Calculated properties

With r2SCAN meta-GGA, we obtain for GaP:Te (F-43m, [Te] = 1.5×10²¹ cm⁻³, 6.25% of the P sublattice) (periodic arrangement of neutral dopant atoms, cell size and shape as in the undoped r2SCAN bulk) (remark: the same calculation in HSE06 missed its lab check) a relative shift in the optical (conductivity) effective mass caused by the spin–orbit interaction (undoped host, rigid-band model, matched electron concentration) of 0.0 %.

With r2SCAN meta-GGA, we obtain for anatase TiO2 (I41/amd) with Sb on 6.25% of the Ti sites (1.8×10²¹ cm⁻³) (periodic array of neutral dopants, at the undoped r2SCAN lattice) (remark: the same calculation in HSE06 missed its lab check) a relative shift in the optical (conductivity) effective mass caused by the spin–orbit interaction (undoped host, rigid-band model, matched electron concentration) of 0.0 %.

Calculations on Ga-doped wurtzite CdSe (P6₃mc) with Ga on 2.78% of the Cd sites (4.9×10²⁰ cm⁻³) (neutral dopant superlattice, r2SCAN+rVV10 cell parameters of the undoped host) with r2SCAN meta-GGA (remark: the same calculation in HSE06 missed its lab check) yield a relative shift in the optical (conductivity) effective mass caused by the spin–orbit interaction (undoped host, rigid-band model, matched electron concentration) of 0.0 %.

Calculations on AlAs (space group F-43m) doped with 6.8×10²⁰ cm⁻³ Te occupying 3.12% of the As sublattice (periodic arrangement of neutral dopant atoms, cell size and shape as in the undoped r2SCAN bulk) with r2SCAN meta-GGA (remark: the same calculation in HSE06 missed its lab check) yield a relative shift in the optical (conductivity) effective mass caused by the spin–orbit interaction (undoped host, rigid-band model, matched electron concentration) of 0.0 %.